Relaxed structures from a DFT study of Fe on Zn's site at the perfect screw dislocation in ZnSe (F-43m)

They can include metastable forms and reference structures, such as a clean host or a free molecule. Learned potentials proposed many of the starting structures, and made any amorphous part.

The defect in the dipole's cell (FeSe288Zn287, charge +2, net moment 4.6 μB), relaxed in r2SCAN:
576
Lattice="21.2817 -19.6264 2.0022 20.5827 19.6264 -2.0039 0 0 16.0278" pbc="T T T"
Zn 30.057 10.232 -0.952
Se 13.784 9.347 -0.831
Zn 13.8 6.888 -0.7
Zn 27.729 7.007 -0.69
Se 27.729 9.451 -0.724
Zn 16.101 10.16 -0.666
Se 16.094 12.614 -0.684
Se 20.755 9.395 -0.567
Zn 23.063 10.237 -0.585
Zn 18.404 13.446 -0.558
Zn 25.373 13.523 -0.623
Se 18.458 6.095 -0.523
Se 25.423 6.181 -0.515
Zn 20.761 6.943 -0.481
Se 23.06 12.691 -0.549
Se 18.381 15.9 -0.43
Zn 20.682 16.746 -0.377
Zn 18.487 3.643 -0.328
Zn 25.443 3.743 -0.318
Se 23.163 2.875 -0.243
Se 20.588 19.194 -0.107
Se 20.987 -0.424 0.084
Zn 16.35 0.35 0.064
Zn 23.271 0.436 0.101
Se 14.088 -0.508 0.159
Se 27.831 -0.388 0.174
Zn 21.042 -2.874 0.338
Se 5.656 2.918 0.311
Se 18.746 -3.722 0.378
Se 25.702 -3.649 0.431
Zn 35.917 3.592 0.421
Zn 14.105 -2.93 0.544
Zn 28.025 -2.864 0.53
Se 33.615 2.717 0.631
Zn 7.925 3.795 0.59
Se 7.96 6.223 0.718
Se 30.392 -6.942 0.8
Zn 11.803 -6.173 0.911
Se 11.801 -3.735 0.936
Zn 31.244 6.935 0.907
Zn 32.723 -6.176 1.029
Se 32.723 -3.723 0.969
Se 10.291 9.39 0.951
Se 31.229 9.384 1.014
Zn 10.306 6.933 1.058
Zn 12.619 10.171 1.147
Se 9.468 -6.941 1.163
Se 12.678 2.727 1.316
Se 14.965 6.054 1.338
Se 28.917 6.178 1.296
Zn 26.552 10.271 1.292
Zn 14.929 13.417 1.311
Zn 7.1 -2.856 1.429
Zn 35.032 -2.946 1.393
Se 17.27 9.35 1.354
Se 24.239 9.439 1.413
Zn 19.579 10.19 1.431
Se 19.575 12.645 1.445
Se 26.554 12.723 1.356
Se 4.771 -3.646 1.535
Zn 14.979 3.586 1.529
Zn 28.915 3.744 1.462
Se 21.939 6.141 1.535
Zn 17.275 6.893 1.458
Zn 24.239 6.99 1.482
Zn 21.883 13.486 1.465
Se 21.858 15.94 1.606
Se 34.993 -0.506 1.732
Se 19.68 2.835 1.708
Se 26.637 2.915 1.712
Zn 21.969 3.695 1.727
Se 6.885 -0.38 1.821
Zn 2.287 0.434 1.906
Zn 37.276 0.358 1.888
Se 17.526 -0.467 2.09
Se 24.475 -0.382 2.141
Zn 12.785 0.29 2.064
Zn 19.803 0.395 2.052
Zn 26.75 0.506 2.162
Se 20.016 -16.795 2.26
Zn 22.309 -15.935 2.255
Zn 8.987 0.632 2.256
Zn 4.481 3.741 2.327
Se 22.284 -13.486 2.442
Se 22.225 -3.677 2.36
Zn 17.57 -2.914 2.371
Zn 24.526 -2.838 2.405
Se 37.124 2.784 2.371
Zn 17.63 -12.73 2.506
Zn 24.586 -12.638 2.506
Zn 19.933 -9.431 2.536
Se 19.932 -6.976 2.516
Zn 22.238 -6.134 2.502
Se 15.278 -3.759 2.538
Se 15.318 -13.575 2.623
Se 17.624 -10.276 2.606
Se 24.585 -10.186 2.564
Se 26.897 -6.902 2.615
Zn 15.283 -6.204 2.64
Se 29.221 -3.64 2.598
Se 9.138 3.005 2.619
Zn 26.896 -9.358 2.689
Zn 32.464 3.626 2.742
Zn 12.975 -9.456 2.809
Zn 29.222 -6.113 2.766
Se 31.632 -0.456 2.76
Se 12.969 -7.009 2.884
Zn 31.564 -2.916 2.94
Se 32.405 6.07 2.864
Zn 10.647 -2.859 2.967
Se 33.891 -6.999 3.064
Se 11.475 6.086 3.108
Zn 30.055 10.232 3.051
Zn 8.299 -6.097 3.204
Se 10.781 -0.458 3.216
Zn 11.518 3.625 3.224
Se 13.784 9.345 3.181
Zn 13.8 6.887 3.309
Zn 27.717 7.013 3.294
Se 27.725 9.454 3.273
Zn 16.102 10.156 3.343
Se 16.098 12.61 3.325
Se 36.199 -3.757 3.406
Se 8.304 -3.634 3.374
Se 20.754 9.394 3.44
Zn 23.062 10.237 3.421
Zn 25.373 13.522 3.382
Se 30.128 2.814 3.483
Se 18.457 6.095 3.484
Se 25.415 6.179 3.485
Zn 20.76 6.942 3.525
Se 23.06 12.691 3.458
Zn 18.407 13.443 3.45
Zn 38.5 -2.921 3.587
Zn 3.582 -2.848 3.571
Se 16.192 2.784 3.586
Se 18.386 15.897 3.579
Zn 20.686 16.745 3.63
Zn 18.485 3.643 3.676
Zn 25.428 3.741 3.687
Zn 33.788 0.314 3.775
Se 23.149 2.876 3.752
Se 38.421 -0.474 3.876
Se 3.454 -0.397 3.876
Zn 40.708 0.39 3.925
Zn 5.712 0.497 3.874
Se 20.594 19.194 3.897
Se 20.978 -0.426 4.08
Zn 16.349 0.349 4.069
Zn 23.255 0.438 4.085
Se 23.48 -16.752 4.239
Se 14.087 -0.509 4.165
Se 28.036 -0.349 4.225
Zn 18.84 -15.981 4.294
Zn 21.041 -2.876 4.342
Se 5.656 2.919 4.318
Se 18.745 -3.724 4.384
Se 25.719 -3.632 4.44
Fe 30.327 0.506 4.414
Zn 35.936 3.594 4.428
Se 18.808 -13.531 4.488
Se 25.758 -13.442 4.51
Zn 21.113 -12.681 4.456
Se 21.107 -10.228 4.535
Se 23.416 -6.928 4.518
Zn 18.758 -6.177 4.517
Zn 16.454 -9.469 4.624
Zn 23.415 -9.385 4.561
Se 16.453 -7.017 4.633
Zn 25.727 -6.099 4.596
Zn 14.104 -2.93 4.55
Zn 28.039 -2.852 4.559
Se 33.634 2.716 4.635
Zn 7.926 3.796 4.597
Zn 14.156 -12.746 4.659
Zn 28.061 -12.608 4.703
Se 28.068 -10.162 4.712
Se 7.96 6.224 4.725
Se 14.137 -10.294 4.785
Se 30.39 -6.942 4.807
Zn 30.401 -9.404 4.922
Zn 11.802 -6.174 4.917
Se 11.8 -3.735 4.942
Zn 31.233 6.939 4.911
Zn 32.722 -6.186 5.04
Se 32.726 -3.726 4.975
Se 10.291 9.392 4.958
Se 31.225 9.388 5.017
Zn 10.306 6.934 5.065
Se 9.466 -6.942 5.168
Zn 12.617 10.175 5.157
Se 12.678 2.726 5.323
Se 14.966 6.053 5.346
Se 28.902 6.189 5.269
Zn 26.55 10.272 5.293
Zn 14.932 13.414 5.318
Zn 35.04 -2.956 5.408
Zn 7.1 -2.855 5.436
Zn 28.873 3.765 5.43
Se 17.271 9.349 5.363
Se 24.239 9.438 5.418
Zn 19.58 10.189 5.439
Se 26.553 12.724 5.361
Se 4.771 -3.646 5.542
Zn 14.979 3.586 5.536
Se 21.938 6.14 5.54
Zn 17.276 6.892 5.467
Zn 24.237 6.99 5.485
Se 19.576 12.644 5.454
Zn 21.884 13.485 5.473
Se 21.86 15.94 5.615
Se 19.676 2.834 5.713
Se 26.607 2.891 5.696
Zn 21.964 3.693 5.73
Se 34.976 -0.513 5.752
Se 6.886 -0.379 5.827
Zn 2.292 0.435 5.912
Zn 37.268 0.35 5.906
Se 17.524 -0.468 6.094
Se 24.438 -0.398 6.114
Zn 12.785 0.29 6.071
Zn 19.8 0.393 6.053
Zn 26.704 0.466 6.138
Se 20.016 -16.796 6.269
Zn 22.31 -15.935 6.264
Zn 8.988 0.633 6.262
Zn 4.482 3.743 6.334
Se 22.284 -13.486 6.449
Se 22.219 -3.683 6.365
Zn 17.568 -2.915 6.377
Zn 24.52 -2.85 6.414
Se 37.123 2.778 6.383
Zn 17.632 -12.73 6.513
Zn 24.586 -12.638 6.513
Zn 19.933 -9.433 6.543
Se 19.93 -6.978 6.522
Zn 22.236 -6.139 6.509
Se 15.276 -3.759 6.544
Se 31.531 -0.349 6.539
Se 15.32 -13.575 6.631
Se 17.624 -10.276 6.612
Se 24.585 -10.186 6.571
Se 26.897 -6.901 6.624
Zn 15.282 -6.205 6.646
Se 29.209 -3.645 6.614
Se 9.139 3.006 6.626
Zn 26.896 -9.358 6.696
Zn 32.458 3.667 6.746
Zn 12.972 -9.456 6.815
Zn 29.224 -6.121 6.78
Se 12.968 -7.009 6.89
Zn 31.521 -2.85 6.889
Se 32.412 6.105 6.867
Zn 10.647 -2.858 6.973
Se 33.89 -6.995 7.072
Se 11.476 6.087 7.115
Zn 30.054 10.234 7.058
Zn 8.299 -6.096 7.21
Se 10.78 -0.458 7.223
Zn 11.519 3.626 7.231
Se 13.785 9.347 7.187
Zn 13.801 6.888 7.317
Zn 27.714 7.014 7.29
Se 27.724 9.456 7.273
Se 16.097 12.611 7.335
Se 36.203 -3.762 7.415
Se 8.304 -3.633 7.38
Se 20.756 9.393 7.448
Zn 16.103 10.157 7.352
Zn 23.064 10.236 7.428
Zn 25.374 13.522 7.388
Se 30.083 3.047 7.451
Se 18.459 6.094 7.493
Se 25.415 6.175 7.484
Zn 20.762 6.941 7.533
Se 23.061 12.69 7.465
Zn 18.406 13.443 7.458
Zn 38.503 -2.922 7.594
Zn 3.583 -2.848 7.579
Se 16.192 2.783 7.594
Se 18.385 15.896 7.588
Zn 20.685 16.744 7.638
Zn 18.486 3.641 7.684
Zn 25.421 3.735 7.677
Zn 33.788 0.384 7.768
Se 23.141 2.872 7.755
Se 38.434 -0.476 7.879
Se 3.456 -0.397 7.883
Zn 40.716 0.39 7.929
Zn 5.714 0.498 7.881
Zn 29.898 0.698 7.868
Se 20.596 19.193 7.904
Se 20.971 -0.429 8.081
Zn 16.349 0.348 8.075
Zn 23.249 0.435 8.082
Se 23.481 -16.751 8.247
Se 14.087 -0.509 8.171
Se 27.831 -0.388 8.229
Zn 18.84 -15.985 8.305
Zn 21.038 -2.878 8.348
Se 5.657 2.919 8.325
Se 18.742 -3.724 8.389
Zn 35.923 3.591 8.436
Se 18.806 -13.535 8.496
Se 25.759 -13.44 8.517
Zn 21.111 -12.685 8.463
Se 21.104 -10.232 8.542
Se 23.409 -6.936 8.525
Zn 18.758 -6.176 8.524
Se 25.703 -3.647 8.451
Zn 16.458 -9.464 8.631
Zn 23.412 -9.391 8.568
Se 16.453 -7.013 8.639
Zn 25.718 -6.108 8.607
Zn 14.104 -2.93 8.557
Zn 28.026 -2.869 8.582
Se 33.607 2.731 8.633
Zn 7.926 3.797 8.604
Zn 14.163 -12.731 8.667
Zn 28.062 -12.605 8.71
Se 28.07 -10.159 8.719
Se 7.961 6.225 8.731
Se 14.141 -10.282 8.792
Se 30.394 -6.936 8.816
Zn 30.404 -9.397 8.93
Zn 11.801 -6.173 8.923
Se 11.8 -3.735 8.948
Se 32.697 -3.666 8.944
Zn 31.235 6.951 8.925
Zn 32.715 -6.129 9.026
Se 10.292 9.394 8.964
Se 31.228 9.399 9.026
Zn 10.307 6.936 9.071
Se 9.466 -6.94 9.175
Zn 12.615 10.191 9.154
Se 12.68 2.727 9.331
Se 28.89 6.246 9.291
Zn 26.553 10.272 9.299
Zn 14.922 13.43 9.32
Zn 7.101 -2.855 9.443
Zn 35.022 -2.919 9.392
Se 14.968 6.054 9.353
Se 17.272 9.349 9.371
Se 24.242 9.436 9.424
Zn 19.582 10.188 9.447
Se 26.555 12.724 9.368
Se 4.771 -3.646 9.549
Zn 14.982 3.586 9.545
Zn 28.836 3.834 9.468
Se 21.942 6.138 9.548
Zn 17.278 6.892 9.475
Zn 24.242 6.988 9.49
Se 19.576 12.643 9.462
Zn 21.885 13.484 9.481
Se 21.859 15.939 9.623
Se 34.985 -0.493 9.733
Se 19.677 2.833 9.721
Se 26.588 2.916 9.704
Zn 21.966 3.691 9.738
Se 6.887 -0.379 9.835
Zn 37.264 0.349 9.9
Zn 2.293 0.433 9.919
Se 17.523 -0.468 10.101
Se 24.392 -0.398 10.13
Zn 12.789 0.291 10.079
Zn 19.799 0.392 10.059
Zn 26.64 0.498 10.168
Se 20.017 -16.797 10.279
Zn 22.31 -15.935 10.272
Zn 8.99 0.633 10.269
Zn 4.482 3.741 10.341
Se 22.21 -3.687 10.373
Zn 17.568 -2.915 10.383
Zn 24.51 -2.851 10.422
Se 37.116 2.78 10.389
Se 22.284 -13.487 10.456
Zn 17.63 -12.732 10.521
Zn 24.586 -12.638 10.52
Se 19.927 -6.981 10.529
Zn 22.231 -6.142 10.517
Se 15.317 -13.576 10.637
Se 17.623 -10.278 10.619
Se 24.586 -10.187 10.578
Zn 19.931 -9.436 10.55
Se 26.899 -6.903 10.631
Se 15.276 -3.757 10.551
Se 29.231 -3.64 10.621
Se 31.657 -0.41 10.635
Se 9.14 3.006 10.632
Zn 26.897 -9.358 10.703
Zn 15.283 -6.202 10.654
Zn 12.975 -9.45 10.823
Zn 29.224 -6.107 10.786
Zn 32.428 3.648 10.779
Se 12.969 -7.004 10.898
Zn 31.559 -2.821 10.948
Se 32.41 6.094 10.873
Zn 10.648 -2.857 10.98
Se 33.882 -6.977 11.061
Se 11.476 6.088 11.121
Zn 30.057 10.239 11.069
Zn 8.3 -6.095 11.217
Se 10.783 -0.457 11.23
Zn 11.52 3.627 11.238
Se 13.781 9.353 11.187
Zn 13.8 6.894 11.32
Zn 27.709 7.039 11.319
Se 27.723 9.475 11.291
Se 16.092 12.618 11.335
Se 36.189 -3.747 11.407
Se 8.305 -3.632 11.388
Se 30.066 3.019 11.426
Zn 16.1 10.163 11.355
Zn 23.068 10.234 11.436
Zn 25.376 13.519 11.397
Se 18.462 6.093 11.501
Se 25.414 6.186 11.499
Zn 20.767 6.939 11.542
Se 20.759 9.392 11.455
Se 23.062 12.688 11.473
Zn 18.402 13.447 11.463
Zn 3.583 -2.85 11.587
Zn 38.491 -2.918 11.597
Se 16.197 2.784 11.603
Se 18.379 15.9 11.591
Zn 20.68 16.745 11.644
Zn 29.917 0.643 11.747
Zn 18.491 3.641 11.695
Zn 25.416 3.748 11.694
Zn 33.701 0.309 11.811
Se 23.14 2.875 11.769
Se 38.434 -0.471 11.878
Se 3.455 -0.398 11.892
Zn 40.715 0.391 11.933
Zn 5.713 0.496 11.888
Se 20.591 19.194 11.912
Se 20.956 -0.431 12.095
Zn 16.355 0.349 12.086
Zn 23.228 0.437 12.102
Se 14.091 -0.507 12.18
Se 27.83 -0.381 12.207
Se 23.481 -16.752 12.254
Zn 18.831 -15.984 12.312
Se 5.657 2.918 12.332
Se 18.739 -3.726 12.398
Zn 21.034 -2.88 12.357
Zn 35.911 3.59 12.443
Se 18.805 -13.534 12.503
Se 25.758 -13.442 12.524
Zn 21.11 -12.685 12.47
Se 21.104 -10.232 12.549
Se 23.408 -6.936 12.532
Zn 18.756 -6.178 12.531
Se 25.701 -3.648 12.454
Zn 16.456 -9.466 12.638
Zn 23.411 -9.391 12.575
Se 16.452 -7.015 12.647
Zn 25.718 -6.108 12.611
Zn 14.106 -2.928 12.565
Zn 28.023 -2.86 12.565
Se 33.609 2.72 12.649
Zn 7.926 3.795 12.611
Zn 14.158 -12.735 12.674
Zn 28.062 -12.607 12.717
Se 28.069 -10.162 12.726
Se 7.961 6.223 12.739
Se 14.14 -10.285 12.798
Se 30.394 -6.942 12.821
Zn 30.401 -9.4 12.936
Zn 11.804 -6.17 12.932
Zn 31.24 6.945 12.931
Zn 32.721 -6.154 13.041
Se 11.802 -3.732 12.957
Se 32.713 -3.706 12.982
Se 10.291 9.392 12.972
Se 31.229 9.395 13.034
Zn 10.306 6.934 13.079
Se 9.468 -6.935 13.183
Zn 12.617 10.179 13.165
Se 12.68 2.728 13.337
Se 28.898 6.231 13.298
Zn 26.554 10.272 13.321
Zn 14.925 13.425 13.329
Zn 35.023 -2.925 13.404
Se 14.966 6.056 13.357
Se 17.27 9.352 13.374
Se 24.242 9.438 13.436
Se 26.555 12.723 13.38
Zn 7.101 -2.856 13.451
Zn 14.98 3.588 13.549
Zn 28.856 3.812 13.46
Zn 17.276 6.894 13.479
Zn 24.244 6.99 13.507
Zn 19.58 10.19 13.451
Se 19.574 12.646 13.466
Zn 21.883 13.485 13.486
Se 4.772 -3.648 13.557
Se 21.945 6.139 13.56
Se 21.857 15.94 13.628
Se 34.995 -0.496 13.743
Se 19.685 2.834 13.734
Se 26.599 2.917 13.711
Se 6.885 -0.38 13.843
Zn 21.975 3.692 13.757
Zn 2.29 0.433 13.926
Zn 37.267 0.353 13.899
Se 17.529 -0.466 14.115
Se 24.399 -0.397 14.137
Zn 12.787 0.291 14.085
Zn 19.807 0.394 14.081
Zn 26.649 0.497 14.156
Se 20.015 -16.795 14.283
Zn 22.308 -15.935 14.277
Zn 8.988 0.632 14.277
Zn 4.482 3.741 14.347
Se 22.211 -3.686 14.38
Zn 17.57 -2.914 14.393
Zn 24.512 -2.85 14.425
Se 37.117 2.783 14.394
Se 22.283 -13.487 14.463
Zn 17.628 -12.732 14.527
Zn 24.585 -12.639 14.527
Se 19.927 -6.98 14.536
Zn 22.231 -6.14 14.523
Se 15.317 -13.575 14.644
Se 17.623 -10.277 14.626
Se 24.585 -10.188 14.585
Zn 19.931 -9.435 14.557
Se 26.898 -6.904 14.637
Se 15.278 -3.757 14.56
Se 29.228 -3.642 14.616
Se 9.139 3.005 14.64
Zn 26.896 -9.358 14.709
Zn 15.284 -6.203 14.661
Se 31.684 -0.444 14.737
Zn 12.976 -9.452 14.83
Zn 29.224 -6.108 14.786
Zn 32.46 3.636 14.76
Se 12.97 -7.005 14.905
Se 32.413 6.087 14.882
Zn 10.649 -2.857 14.988
Zn 31.559 -2.849 14.961
Se 33.887 -6.992 15.078
Se 11.476 6.086 15.128
Zn 8.301 -6.095 15.227
Se 10.782 -0.457 15.237
Zn 11.518 3.625 15.244
Se 36.193 -3.751 15.419
Se 8.306 -3.633 15.395
Se 30.089 3.006 15.428
Zn 38.493 -2.918 15.605
Zn 3.581 -2.85 15.592
Se 16.193 2.785 15.608
Zn 33.733 0.31 15.815
Zn 29.916 0.636 15.756
Se 38.425 -0.47 15.888
Se 3.452 -0.398 15.899
Zn 40.71 0.391 15.943
Zn 5.711 0.496 15.895
Se 23.48 -16.752 16.26
Zn 18.831 -15.983 16.317
Se 18.805 -13.532 16.51
Se 25.758 -13.442 16.531
Zn 21.11 -12.684 16.477
Se 23.408 -6.935 16.538
Zn 18.759 -6.175 16.539
Se 21.104 -10.231 16.556
Zn 16.457 -9.464 16.645
Zn 23.411 -9.391 16.581
Zn 25.717 -6.108 16.615
Zn 14.158 -12.736 16.68
Zn 28.061 -12.608 16.724
Se 28.068 -10.162 16.733
Se 16.455 -7.013 16.654
Se 14.142 -10.285 16.806
Zn 30.401 -9.402 16.943
